First-principles data

Within DFT-PBE, Cr2TaNbSe8 [Pm] (remark: doubtful: it includes the strain energy of another functional's geometry) is found to have a mixing energy relative to CrTaSe4 and CrNbSe4 in the Pmn21 structure of 0.612 meV atom⁻¹.